Relaxed structures from a DFT study of the reaction Si-N + HBr → Si-Br + H-N of one molecule with one Si-N bond in amorphous Si4O5N2

They can include metastable forms, forms that only their symmetry keeps from distorting, and reference structures, such as a clean host or a free molecule. Many lattices were held, and may come from another functional. Learned potentials proposed many of the starting structures, and made any amorphous part.

A cell of the film with the gas or its products, at a minimum along the reaction's path (1 Br, 1 H, 20 N, 50 O and 40 Si atoms), relaxed in r2SCAN+rVV10:
112
Lattice="11.6007 0.2662 -0.1371 0.2662 11.3805 0.1104 -0.1371 0.1104 11.2703" pbc="T T T"
O 8.367 3.017 0.305
N 5.771 3.976 0.465
O 10.597 6.337 0.528
Si 4.764 7.799 0.48
Si 4.148 3.331 0.617
O 5.874 6.634 0.616
O 3.073 4.538 0.691
O 3.319 7.148 0.812
Si 2.26 5.93 0.861
O 10.126 9.117 1.022
Si 4.385 10.58 1.12
Si 7.171 3.436 1.33
O 4.833 9.07 1.467
N 0.166 0.591 1.581
N 9.054 11.506 1.644
O 2.961 11.023 1.739
O 5.509 11.501 1.775
O 4.087 2.499 1.998
Si 11.119 5.921 1.985
Si 10.244 0.841 2.188
O 10.785 4.333 2.221
Si 9.423 9.95 2.229
N 6.709 2.143 2.31
O 8.075 4.385 2.346
N 1.248 5.884 2.306
Si 5.188 1.454 2.575
Si 1.775 11.43 2.711
Si 7.913 1.058 2.789
N 9.42 2.055 3.01
Si 9.45 3.773 2.988
O 10.177 6.762 2.988
O 10.672 10.701 3.212
N 8.714 9.028 3.448
O 1.851 1.22 3.644
O 1.479 10.076 3.609
O 2.179 3.807 3.807
Si 1.768 5.366 3.894
O 4.643 1.044 4.023
O 6.259 8.593 4.035
N 7.544 11.435 4.001
Si 9.707 7.817 4.102
Si 7.346 9.856 4.315
Si 11.739 10.062 4.337
O 9.646 4.333 4.506
O 3.033 6.188 4.514
Br 5.635 4.543 4.551
Si 1.9 2.465 4.68
N 11.226 8.492 4.751
H 7.009 4.344 4.884
N 0.459 5.522 5.059
Si 11.07 4.404 5.287
O 8.927 7.098 5.314
N 0.387 2.669 5.434
O 11.61 11.137 5.518
Si 4.276 0.971 5.562
Si 5.883 8.394 5.62
O 4.304 8.161 5.768
N 3.123 2.227 5.891
Si 0.362 7.026 5.948
Si 3.315 6.917 5.959
N 6.763 9.805 6.013
O 3.668 11.016 6.063
O 1.857 7.517 6.365
O 5.588 0.932 6.526
O 6.605 7.199 6.49
Si 8.195 7.147 6.778
N 10.754 4.244 6.971
Si 0.076 2.543 7.146
O 3.928 5.936 7.095
Si 11.677 11.194 7.129
N 11.043 7.109 7.246
Si 6.747 11.036 7.166
O 11.074 1.351 7.458
Si 2.932 2.475 7.582
O 8.769 8.421 7.634
Si 3.132 10.894 7.595
N 8.64 5.791 7.7
O 10.786 9.999 7.73
O 1.574 10.545 7.68
O 8.248 11.499 7.682
Si 10.345 5.606 7.846
O 6.257 4.585 7.872
O 1.414 2.9 7.976
Si 4.698 4.977 8.149
Si 10.341 8.482 8.085
O 3.909 3.587 8.171
O 3.92 9.686 8.298
N 3.166 0.973 8.375
Si 7.667 4.799 8.662
N 6.342 10.591 8.857
O 8.543 3.462 9.007
Si 7.911 11.17 9.269
O 10.783 5.512 9.397
Si 4.911 9.961 9.554
O 4.684 5.617 9.66
N 10.681 8.241 9.773
O 7.775 1.163 9.983
O 8.839 10.099 10.039
Si 2.976 1.009 10.09
O 7.286 5.521 10.086
Si 8.756 2.413 10.241
O 4.98 8.512 10.279
Si 11.193 6.716 10.396
O 1.373 0.977 10.479
O 10.322 1.951 10.475
O 11.337 10.802 10.63
O 3.583 2.389 10.714
Si 10.226 9.615 10.712
N 4.108 10.986 10.714
Si 5.841 5.527 10.82
O 1.173 6.313 10.847
Si -0.079 0.662 11.096

A cell of the film with the gas or its products, at a minimum along the reaction's path (1 Br, 1 H, 20 N, 50 O and 40 Si atoms), relaxed in r2SCAN+rVV10:
112
Lattice="11.6007 0.2662 -0.1371 0.2662 11.3805 0.1104 -0.1371 0.1104 11.2703" pbc="T T T"
O 8.241 3.038 0.319
N 5.723 4.049 0.529
O 10.624 6.504 0.547
Si 4.783 7.895 0.507
O 5.897 6.731 0.609
Si 4.091 3.422 0.657
O 3.039 4.653 0.679
Si 2.273 6.064 0.908
O 3.358 7.266 0.942
Si 4.315 10.689 1.032
O 10.155 9.213 1.085
O 5.058 0.44 1.407
Si 7.122 3.491 1.406
O 4.946 9.239 1.416
N 0.15 0.613 1.565
O 2.907 11.016 1.725
N 9.029 11.571 1.773
Si 11.134 6.074 2.002
O 4.035 2.683 2.094
Si 10.229 0.975 2.167
O 10.775 4.502 2.189
O 8.03 4.512 2.338
N 1.259 6.014 2.344
Si 9.479 10.033 2.314
H 6.723 10.773 2.357
N 6.661 2.234 2.459
Si 1.476 0.084 2.595
Si 5.109 1.559 2.581
N 9.442 2.252 2.821
Si 9.441 3.929 2.946
Si 7.862 1.109 2.952
O 10.194 6.898 3.023
O 10.701 10.799 3.284
N 7.006 11.084 3.289
N 8.765 9.118 3.549
O 1.808 1.279 3.622
O 1.497 10.112 3.618
O 2.112 3.873 3.79
Si 1.763 5.442 3.918
O 4.564 1.047 4.006
O 6.293 8.362 4.083
Si 9.748 7.89 4.197
Si 7.253 9.713 4.218
O 9.656 4.45 4.477
O 3.054 6.217 4.548
Si 0.176 9.874 4.522
Si 1.855 2.528 4.661
N 11.254 8.575 4.828
N 0.463 5.601 5.094
Br 8.292 1.194 5.191
Si 11.051 4.483 5.292
N 0.356 2.736 5.437
O 8.929 7.156 5.375
Si 4.175 0.981 5.547
O 11.743 11.207 5.576
Si 5.89 8.366 5.673
O 4.309 8.195 5.812
N 3.104 2.308 5.863
N 6.736 9.854 5.915
Si 3.325 6.942 5.991
Si 0.381 7.089 6.004
O 3.482 11.082 6.041
O 1.882 7.547 6.43
O 5.462 0.874 6.543
O 6.607 7.232 6.602
Si 8.207 7.179 6.847
N 10.743 4.323 6.982
Si 0.058 2.618 7.148
O 3.973 5.946 7.088
Si 6.713 11.034 7.165
Si 11.66 11.267 7.184
N 11.036 7.187 7.286
O 11.061 1.432 7.486
Si 2.915 2.547 7.558
Si 3.051 10.952 7.606
O 8.744 8.481 7.677
O 10.71 10.087 7.718
N 8.66 5.842 7.781
O 1.513 10.584 7.849
O 8.195 11.461 7.771
O 6.268 4.621 7.883
Si 10.367 5.671 7.896
O 1.406 2.997 7.958
Si 10.321 8.565 8.106
O 3.917 3.618 8.185
Si 4.714 5.005 8.178
O 3.885 9.726 8.217
N 3.117 1.046 8.355
Si 7.666 4.824 8.697
N 6.275 10.565 8.856
O 8.507 3.464 9.032
Si 7.821 11.153 9.342
O 10.856 5.593 9.436
Si 4.815 9.978 9.516
O 4.686 5.652 9.682
N 10.666 8.334 9.787
O 7.69 1.165 10.029
Si 2.906 1.094 10.067
O 7.275 5.537 10.122
O 8.742 10.102 10.152
Si 8.667 2.425 10.284
O 4.857 8.539 10.259
O 1.301 1.07 10.446
Si 11.228 6.833 10.413
O 10.237 1.99 10.532
O 11.269 10.875 10.601
N 3.979 11.014 10.635
O 3.518 2.44 10.777
Si 10.183 9.676 10.755
Si 5.833 5.576 10.858
O 1.211 6.501 10.885
Si 11.471 0.987 10.955

A cell of the film after the reaction (1 Br, 1 H, 20 N, 50 O and 40 Si atoms), relaxed in r2SCAN+rVV10:
112
Lattice="11.5754 -0.0399 0.2041 -0.0436 11.2367 -0.0769 0.205 -0.0752 11.602" pbc="T T T"
N 2.474 0.147 0.043
Si 0.01 6.392 -0.037
N 1.161 5.162 0.229
O 3.239 8.767 0.316
O 4.768 5.983 0.35
O 0.708 7.803 0.367
O 8.945 8.05 0.412
O 8.981 1.195 0.491
Si 10.437 0.518 0.68
H 9.463 5.682 0.786
O 6.338 0.937 1.047
Si 2.017 8.308 1.256
N 10.247 6.04 1.376
O 6.104 8.79 1.363
Br 8.225 3.993 1.559
Si 2.468 0.082 1.777
Si 4.127 5.993 1.848
Si 1.754 5.388 1.904
Si 9.453 7.614 1.879
O 11.142 3.077 2.043
N 2.633 6.883 1.98
N 1.535 9.805 2.033
O 3.999 11.073 2.056
N 3.203 4.47 2.205
N 11.004 0.341 2.306
Si 5.337 0.821 2.321
N 1.934 1.621 2.45
O 10.55 8.692 2.414
Si 10.445 4.505 2.547
Si 0.205 1.848 2.693
O 4.668 2.252 2.706
O 5.338 6.634 2.74
Si 6.418 7.865 2.657
Si 11.496 9.996 2.758
N 8.114 7.368 2.884
Si 3.18 2.874 2.961
N 0.426 5.363 2.971
O 6.186 0.159 3.509
O 9.751 4.294 4.03
N 6.507 8.75 4.149
O 11.567 10.1 4.372
N 11.443 2.244 4.542
Si 8.049 8.034 4.489
N 2.746 3.043 4.619
Si 0.448 5.828 4.629
O 9.111 9.229 4.62
Si 6.234 10.346 4.652
O 8.669 1.951 4.888
Si 9.911 3.002 4.982
Si 1.123 2.984 5.261
O 10.571 6.523 5.267
N 1.327 7.089 5.442
Si 10.334 9.946 5.381
O 0.673 4.519 5.559
O 4.954 10.382 5.635
O 7.386 10.974 5.622
O 8.074 6.993 5.716
O 9.993 0.106 6.099
Si 8.541 0.822 6.07
O 4.524 1.643 6.121
Si 3.304 2.681 6.213
Si 11.339 7.484 6.352
O 9.927 3.446 6.55
O 10.722 8.946 6.56
N 1.671 2.294 6.738
Si 4.792 0.251 6.872
Si 1.884 7.155 7.07
O 2.623 8.575 7.18
O 3.818 3.794 7.272
Si 7.991 6.646 7.288
N 8.422 1.489 7.638
O 7.218 5.253 7.551
O 3.421 11.029 7.573
O 2.809 6.045 7.71
N 0.29 7.221 7.759
O 7.107 7.841 7.898
O 5.972 0.399 7.971
Si 9.575 2.741 7.98
O 9.396 6.573 8.095
Si 3.42 9.53 8.152
Si 1.033 2.414 8.328
O 4.96 9.069 8.331
O 6.324 2.945 8.444
Si 3.002 4.614 8.405
Si 6.994 1.474 8.587
O 10.982 2.236 8.583
Si 7.229 4.232 8.816
Si 5.89 7.918 8.929
O 8.789 3.748 9.001
N 1.545 3.903 9.04
Si 10.569 7.21 9.051
O 1.694 1.218 9.239
O 4.995 6.615 9.2
O 9.882 8.595 9.623
O 2.795 9.566 9.623
N 3.683 4.64 9.989
O 7.322 1.287 10.16
O 6.569 4.854 10.159
Si 5.079 5.497 10.394
O 11.022 6.326 10.358
O 6.536 8.089 10.404
Si 2.192 4.09 10.667
Si 1.749 1.253 10.857
Si 9.347 9.248 11.019
Si 3.545 10.001 10.981
O 5.163 10.23 10.974
N 7.884 10.158 11.207
O 2.391 2.655 11.366
Si 6.427 9.297 11.449
O 11.763 1.269 11.49
Si 7.74 0.612 11.565
O 10.544 10.188 11.564

A cell of the film with the gas or its products, at a minimum along the reaction's path (1 Br, 1 H, 20 N, 50 O and 40 Si atoms), relaxed in r2SCAN+rVV10:
112
Lattice="11.5754 -0.0399 0.2041 -0.0436 11.2367 -0.0769 0.205 -0.0752 11.602" pbc="T T T"
N 1.128 5.153 0.241
Si 11.469 6.3 0.214
O 3.174 8.783 0.227
O 4.776 6.015 0.274
O 0.65 7.767 0.344
O 8.924 8.023 0.396
O 8.908 1.264 0.489
Si 10.368 0.559 0.653
O 6.269 1.012 0.934
Si 1.964 8.313 1.183
O 6.069 8.83 1.313
N 10.277 5.984 1.488
Si 2.406 0.105 1.729
Si 4.146 6.02 1.77
Si 9.458 7.499 1.836
Si 1.813 5.412 1.867
N 2.654 6.914 1.915
O 11.101 3.156 1.974
N 1.483 9.817 1.967
O 3.946 11.098 1.987
N 3.252 4.487 2.134
Si 5.294 0.834 2.225
N 10.968 0.386 2.267
N 1.899 1.661 2.405
O 10.489 8.695 2.36
Si 0.171 1.905 2.627
Si 10.693 4.661 2.561
O 5.38 6.64 2.627
Si 6.43 7.884 2.573
O 4.649 2.252 2.683
Si 11.437 9.994 2.689
N 8.086 7.363 2.846
Si 3.17 2.904 2.918
N 0.598 5.314 3.067
O 6.194 0.133 3.355
O 9.629 4.309 3.762
N 6.454 8.748 4.107
O 11.532 10.096 4.307
Si 8.03 8.044 4.435
N 11.404 2.354 4.468
O 9.048 9.279 4.529
N 2.722 3.081 4.571
Si 6.213 10.385 4.55
O 8.642 1.994 4.749
Si 0.526 5.845 4.698
Si 9.843 3.09 4.836
H 5.258 7.594 5.015
Si 1.102 3.008 5.228
O 10.589 6.476 5.24
Si 10.287 9.96 5.3
N 1.304 7.141 5.49
O 4.919 10.482 5.513
O 7.357 11.033 5.506
O 0.688 4.533 5.633
Br 4.698 6.405 5.638
O 8.097 7.042 5.69
Si 8.524 0.873 5.944
O 9.966 0.143 5.983
O 4.545 1.759 6.124
Si 3.288 2.756 6.174
Si 11.274 7.493 6.346
O 9.815 3.567 6.397
O 10.616 8.944 6.482
N 1.675 2.296 6.689
Si 4.794 0.319 6.793
Si 1.82 7.246 7.126
O 3.719 3.941 7.199
O 2.524 8.684 7.158
Si 7.961 6.676 7.259
N 8.401 1.554 7.501
O 7.189 5.28 7.507
O 3.433 11.099 7.505
Si 9.538 2.82 7.834
N 0.209 7.289 7.762
O 5.995 0.397 7.878
O 2.672 6.169 7.908
O 7.082 7.88 7.856
O 9.348 6.582 8.091
Si 3.388 9.607 8.098
Si 1.002 2.438 8.264
O 4.902 9.071 8.265
O 10.951 2.303 8.405
O 6.3 2.952 8.38
Si 2.927 4.675 8.409
Si 7.002 1.491 8.49
Si 7.201 4.245 8.754
O 8.765 3.767 8.917
Si 5.84 7.923 8.862
N 1.498 3.906 9.024
O 5 6.584 9.123
Si 10.511 7.213 9.074
O 1.606 1.221 9.188
O 9.83 8.607 9.625
O 2.758 9.665 9.559
N 3.648 4.633 9.976
O 7.358 1.277 10.056
O 6.546 4.824 10.119
Si 5.058 5.488 10.333
O 6.456 8.122 10.348
O 10.968 6.313 10.364
Si 2.15 4.094 10.656
Si 1.672 1.264 10.806
Si 3.492 10.043 10.935
O 5.112 10.273 10.937
Si 9.302 9.238 11.031
N 7.843 10.17 11.186
O 2.338 2.647 11.327
O 11.682 1.304 11.437
Si 6.372 9.327 11.394
Si 7.702 0.629 11.495
N 2.606 0.095 11.603
O 10.472 10.225 11.558

A cell of the film after the reaction (1 Br, 1 H, 20 N, 50 O and 40 Si atoms), relaxed in r2SCAN+rVV10:
112
Lattice="11.5754 -0.0399 0.2041 -0.0436 11.2367 -0.0769 0.205 -0.0752 11.602" pbc="T T T"
N 1.275 5.316 0.307
O 4.729 6.029 0.317
Si 11.516 6.372 0.264
O 0.594 7.903 0.268
O 3.096 8.837 0.32
O 8.949 8.028 0.445
O 8.871 1.308 0.493
Si 10.333 0.615 0.687
O 6.232 0.96 1.001
Si 1.81 8.469 1.218
O 6.074 8.79 1.381
N 10.371 6.051 1.577
Si 2.374 0.179 1.752
Br 6.686 4.137 1.809
Si 4.863 5.382 1.806
Si 9.466 7.53 1.901
O 11.084 3.202 1.991
Si 1.947 5.535 1.954
N 1.378 9.969 1.971
O 3.89 11.082 2.047
N 3.358 4.53 2.222
N 2.305 7.186 2.211
N 10.868 0.473 2.324
Si 5.25 0.799 2.292
N 1.854 1.717 2.438
O 10.455 8.769 2.418
Si 10.761 4.7 2.624
Si 0.124 1.96 2.667
O 5.305 6.654 2.748
Si 6.406 7.87 2.672
Si 11.353 10.102 2.74
O 4.57 2.198 2.764
N 8.092 7.36 2.904
Si 3.126 2.908 2.986
N 0.707 5.212 3.144
H 2.704 7.425 3.118
O 6.142 0.109 3.427
O 9.673 4.366 3.82
N 6.481 8.747 4.173
O 11.5 10.191 4.352
N 11.379 2.384 4.518
Si 8.036 8.041 4.496
N 2.684 3.116 4.626
Si 6.205 10.358 4.62
Si 0.562 5.838 4.74
O 9.068 9.259 4.655
O 8.631 2.027 4.803
Si 9.827 3.132 4.886
Si 1.069 3.039 5.286
O 10.651 6.542 5.252
Si 10.295 9.994 5.383
N 1.384 7.137 5.511
O 4.919 10.426 5.596
O 7.342 11.06 5.552
O 0.654 4.555 5.726
O 8.117 7.013 5.734
Si 8.501 0.904 5.999
O 9.936 0.162 6.078
O 4.495 1.702 6.076
Si 3.264 2.722 6.205
O 9.79 3.606 6.449
Si 11.355 7.529 6.37
O 10.745 8.995 6.544
N 1.646 2.312 6.738
Si 4.771 0.307 6.824
Si 1.878 7.216 7.157
O 2.604 8.64 7.232
O 3.773 3.84 7.261
Si 7.985 6.689 7.306
O 7.175 5.307 7.53
O 3.41 11.102 7.549
N 8.375 1.595 7.557
O 2.812 6.106 7.771
N 0.263 7.254 7.793
O 5.962 0.452 7.908
Si 9.519 2.858 7.884
O 7.089 7.892 7.888
O 9.369 6.597 8.144
Si 3.414 9.619 8.167
Si 0.989 2.495 8.316
O 4.952 9.148 8.345
Si 2.978 4.649 8.414
Si 6.972 1.524 8.543
O 10.938 2.365 8.465
O 6.284 2.993 8.455
Si 7.193 4.286 8.792
Si 5.875 7.979 8.924
O 8.753 3.811 8.966
N 1.516 3.971 9.059
Si 10.554 7.202 9.121
O 1.603 1.288 9.24
O 4.966 6.679 9.18
O 2.771 9.68 9.621
O 9.888 8.604 9.687
N 3.686 4.657 9.983
O 7.296 1.268 10.108
O 6.557 4.922 10.134
Si 5.062 5.552 10.355
O 11.003 6.284 10.408
O 6.517 8.118 10.404
Si 2.183 4.183 10.694
Si 1.674 1.332 10.855
Si 3.494 10.069 11.003
O 5.119 10.23 11.014
Si 9.324 9.247 11.082
N 7.851 10.168 11.252
O 2.301 2.736 11.382
Si 7.665 0.625 11.545
O 11.685 1.333 11.496
Si 6.391 9.303 11.476
N 2.651 0.18 11.626
O 10.464 10.271 11.607

A cell of the film with the gas or its products, at a minimum along the reaction's path (1 Br, 1 H, 20 N, 50 O and 40 Si atoms), relaxed in r2SCAN+rVV10:
112
Lattice="11.5754 -0.0399 0.2041 -0.0436 11.2367 -0.0769 0.205 -0.0752 11.602" pbc="T T T"
N 1.209 5.146 0.238
Si 11.546 6.292 0.223
O 4.832 6.079 0.282
O 0.721 7.764 0.342
O 3.246 8.773 0.251
O 9.018 8.002 0.402
O 8.996 1.238 0.486
Si 10.458 0.544 0.653
O 6.349 0.923 0.968
Si 2.028 8.306 1.195
Br 7.321 4.114 1.323
O 6.149 8.784 1.339
N 10.369 5.984 1.504
Si 2.476 0.094 1.73
Si 4.216 6.028 1.789
Si 1.887 5.399 1.867
N 2.712 6.907 1.932
Si 9.527 7.486 1.854
O 11.163 3.146 1.983
N 1.542 9.814 1.966
O 4.008 11.069 2.008
N 3.331 4.482 2.133
N 11.036 0.38 2.275
Si 5.36 0.796 2.252
N 1.969 1.656 2.4
O 10.552 8.692 2.38
Si 0.241 1.896 2.631
Si 10.766 4.652 2.568
Si 6.491 7.864 2.631
O 4.716 2.227 2.68
H 7.547 3.746 2.683
O 5.404 6.639 2.717
Si 11.501 9.992 2.7
Si 3.245 2.894 2.911
N 8.162 7.336 2.868
N 0.677 5.292 3.072
O 6.236 0.13 3.417
O 9.713 4.307 3.791
N 6.567 8.748 4.126
O 11.609 10.111 4.316
N 11.485 2.346 4.477
Si 8.11 8.026 4.457
N 2.804 3.081 4.568
O 9.155 9.232 4.604
Si 6.292 10.352 4.59
Si 0.613 5.841 4.696
O 8.722 1.996 4.774
Si 9.934 3.083 4.861
Si 1.187 3.009 5.228
O 10.693 6.501 5.255
Si 10.386 9.958 5.335
N 1.425 7.132 5.473
O 7.439 11.028 5.532
O 0.762 4.531 5.636
O 5.012 10.419 5.572
O 8.164 6.989 5.691
O 10.043 0.139 6.014
Si 8.6 0.869 5.972
O 4.611 1.695 6.068
Si 3.374 2.714 6.163
O 9.897 3.569 6.418
Si 11.406 7.503 6.354
O 10.788 8.967 6.521
N 1.753 2.287 6.684
Si 4.873 0.293 6.808
Si 1.95 7.21 7.106
O 3.862 3.84 7.224
O 2.685 8.631 7.166
Si 8.062 6.67 7.267
N 8.477 1.563 7.528
O 7.254 5.292 7.525
O 3.51 11.086 7.53
O 2.875 6.096 7.731
N 0.346 7.252 7.769
O 6.064 0.42 7.897
Si 9.616 2.829 7.857
O 7.19 7.882 7.863
O 9.463 6.576 8.078
Si 3.5 9.59 8.117
Si 1.089 2.442 8.262
O 5.031 9.103 8.296
O 11.034 2.322 8.425
O 6.381 2.962 8.425
Si 3.057 4.642 8.38
Si 7.078 1.497 8.521
Si 7.276 4.261 8.778
O 8.842 3.788 8.933
Si 5.96 7.944 8.883
N 1.608 3.917 9.001
O 5.081 6.621 9.119
Si 10.626 7.193 9.073
O 1.686 1.226 9.188
O 9.942 8.585 9.631
O 2.854 9.629 9.573
N 3.735 4.669 9.968
O 7.422 1.262 10.085
O 6.624 4.87 10.134
Si 5.131 5.538 10.343
O 11.058 6.286 10.364
O 6.577 8.096 10.37
Si 2.24 4.107 10.641
Si 1.767 1.265 10.806
Si 3.583 10.024 10.95
Si 9.402 9.216 11.036
O 5.205 10.229 10.957
O 0.206 1.334 11.25
N 7.938 10.143 11.201
O 2.437 2.655 11.305
Si 6.471 9.294 11.428
Si 7.783 0.6 11.517
N 2.703 0.092 11.601
O 10.571 10.209 11.558

A cell of the film after the reaction (1 Br, 1 H, 20 N, 50 O and 40 Si atoms), relaxed in r2SCAN+rVV10:
112
Lattice="11.5754 -0.0399 0.2041 -0.0436 11.2367 -0.0769 0.205 -0.0752 11.602" pbc="T T T"
Si 11.303 6.137 0.233
O 3.124 8.701 0.224
O 4.835 5.981 0.331
N 1.141 4.986 0.352
O 8.961 8.005 0.433
O 0.661 7.541 0.495
O 8.928 1.228 0.574
H 0.578 4.125 0.56
Si 10.39 0.533 0.726
O 6.275 0.992 0.992
Si 1.942 8.229 1.218
O 6.031 8.751 1.37
N 10.286 6.025 1.686
Si 2.437 0.048 1.769
Si 4.203 5.972 1.829
Si 9.462 7.524 1.91
Si 1.873 5.398 2.016
N 2.716 6.87 1.968
N 1.494 9.764 1.992
O 3.973 11.049 2.041
O 11.213 3.163 2.094
N 3.299 4.448 2.212
N 10.993 0.372 2.341
Si 5.317 0.792 2.288
O 10.479 8.734 2.404
N 1.941 1.613 2.451
Si 0.223 1.863 2.706
O 4.679 2.212 2.743
Si 10.677 4.657 2.67
Si 6.41 7.856 2.668
Si 11.463 9.982 2.743
O 5.391 6.574 2.753
N 8.079 7.374 2.897
Si 3.203 2.854 2.974
N 0.627 5.273 3.155
O 6.21 0.112 3.432
O 9.619 4.237 3.828
N 6.45 8.741 4.167
O 11.569 10.082 4.363
N 11.438 2.301 4.544
Si 8.024 8.076 4.473
O 9.052 9.31 4.534
N 2.748 3.052 4.614
Si 6.204 10.351 4.623
O 8.654 1.922 4.794
Si 0.556 5.802 4.778
Si 9.859 3.009 4.878
Si 1.136 2.973 5.29
O 10.613 6.407 5.31
Si 10.295 9.953 5.323
N 1.331 7.136 5.5
O 4.912 10.475 5.585
O 7.351 10.987 5.593
O 0.743 4.5 5.718
O 8.136 7.071 5.722
O 9.984 0.118 6.049
Si 8.527 0.822 6.01
O 4.601 1.755 6.162
Si 3.337 2.74 6.207
O 9.84 3.532 6.409
Si 11.29 7.48 6.357
O 10.586 8.905 6.485
N 1.736 2.261 6.737
Si 4.824 0.323 6.857
Si 1.843 7.287 7.133
O 2.598 8.7 7.144
O 3.789 3.952 7.193
Si 7.982 6.719 7.287
O 7.146 5.344 7.495
N 8.419 1.52 7.557
O 3.451 11.133 7.574
Si 9.556 2.798 7.84
O 2.755 6.186 7.816
N 0.243 7.349 7.77
O 7.085 7.92 7.867
O 6.012 0.397 7.955
O 9.369 6.636 8.123
Si 3.412 9.627 8.13
Si 1.03 2.42 8.29
O 4.931 9.117 8.33
O 10.983 2.301 8.397
O 6.297 2.946 8.402
Si 2.988 4.708 8.375
Si 7.025 1.495 8.553
Si 7.18 4.269 8.712
O 8.727 3.796 8.8
Si 5.881 7.974 8.912
N 1.588 3.897 9.007
Si 10.524 7.348 9.075
O 1.595 1.204 9.235
O 5.007 6.652 9.176
O 9.757 8.709 9.609
O 2.748 9.642 9.579
N 3.691 4.698 9.973
O 7.384 1.284 10.122
O 6.569 4.857 10.095
Si 5.11 5.536 10.364
O 11.108 6.649 10.389
O 6.527 8.121 10.39
Si 2.261 4.042 10.606
Si 1.701 1.216 10.848
Si 3.486 9.977 10.967
O 5.105 10.203 11.002
Br 10.262 4.036 11.122
Si 9.303 9.239 11.082
O 2.403 2.615 11.318
N 7.842 10.161 11.287
O 11.741 1.256 11.542
Si 6.385 9.293 11.473
N 2.64 0.054 11.643
Si 7.718 0.622 11.565
O 10.49 10.208 11.612

A cell of the film with the gas or its products, at a minimum along the reaction's path (1 Br, 1 H, 20 N, 50 O and 40 Si atoms), relaxed in r2SCAN+rVV10:
112
Lattice="11.6314 -0.2561 0.1706 -0.2457 10.8403 -0.216 0.1691 -0.2202 11.2723" pbc="T T T"
O 3.55 6.358 0.121
Si 8.26 3.316 0.158
O 6.797 9.842 0.234
N 11.26 9.11 0.48
N 8.374 8.06 0.665
O 7.889 4.757 0.845
O 5.288 1.051 0.938
O 2.087 8.29 0.866
O 10.76 0.765 0.978
O 5.374 4.92 1.065
N 2.657 1.905 1.307
Si 9.877 8.488 1.337
O 8.916 2.434 1.354
Si 3.031 7.118 1.463
Si 0.663 8.721 1.53
Si 7.611 9.404 1.605
O 0.071 3.082 1.825
Si 6.738 5.002 1.936
Si 4.12 1.396 2.019
Si 10.333 1.913 1.996
N 10.908 7.452 2.231
Si 1.524 2.61 2.42
O 2.016 6.353 2.446
O 4.279 7.512 2.449
N 9.096 9.701 2.373
O 6.69 6.444 2.663
O 6.468 9.606 2.717
N 1.089 9.586 2.908
O 3.771 0.154 3.045
O 4.574 2.624 2.979
O 6.869 3.859 3.065
O 2.04 3.959 3.185
Si 5.351 6.872 3.49
O 6.672 1.305 3.609
N 1.382 1.417 3.641
N 10.157 1.379 3.604
Si 1.431 5.392 3.589
O 11.438 5.19 3.669
Si 10.692 6.642 3.708
Si 2.337 -0.034 3.791
Si 5.974 2.738 3.788
Si 9.612 -0.236 4.011
Si 6.75 -0.198 4.171
O 9.156 6.383 4.186
O 4.738 5.54 4.253
Si 0.343 9.426 4.471
H 3.188 3.462 4.636
Si 11.524 1.133 4.662
O 5.875 7.848 4.655
N 10.742 10.332 4.792
N 7.979 10.535 4.812
N 11.522 7.569 4.922
O 5.263 10.312 4.915
O 1.748 5.927 5.116
N 1.798 10.143 5.211
N 5.702 3.174 5.418
O 6.946 5.613 5.52
Si 5.503 4.913 5.574
Si 8.52 5.823 5.577
Si 5.289 8.897 5.712
O 9.149 4.372 5.905
Si 0.797 6.98 5.938
O 11.652 2.058 5.968
Br 2.766 3.106 5.955
O 3.796 8.484 6.027
O 9.07 1.873 6.426
Si 8.222 0.518 6.544
Si 2.506 9.305 6.55
O 6.757 1.114 6.806
Si 5.456 2.069 6.762
O 8.841 6.832 6.803
O 4.764 5.378 6.939
O 1.507 8.074 6.883
O 4.342 0.914 7.132
Si 9.055 3.33 7.124
O 11.354 6.065 7.117
O 6.141 9.005 7.063
Si 11.505 1.975 7.579
N 8.349 10.421 7.728
Si 10.108 6.878 7.814
O 11.155 0.397 7.864
N 10.464 3.26 8.042
O 10.374 8.476 8.039
O 2.916 9.94 8.019
N 5.329 3.037 8.133
O 1.249 2.616 8.197
O 7.862 3.744 8.172
Si 4.515 4.541 8.313
Si 6.89 9.688 8.332
Si 9.956 10.061 8.273
Si 4.293 0.219 8.623
O 2.95 4.629 8.696
O 9.859 5.865 9.092
Si 6.585 3.507 9.183
Si 1.668 3.807 9.24
O 7.452 8.441 9.238
N 5.928 -0.138 9.306
Si 10.5 4.362 9.356
O 0.434 4.796 9.575
N 5.593 4.909 9.62
O 10.168 10.263 9.859
N 4.003 1.176 10.039
O 1.386 0.428 10.54
N 6.995 2.425 10.509
O 9.638 3.571 10.476
Si 5.713 1.067 10.601
O 2.042 3.039 10.59
Si 7.296 8.135 10.806
Si 2.554 1.533 10.892
Si 5.254 5.702 11.075
O 6.128 7.069 11.091
Si 11.583 -0.446 11.194
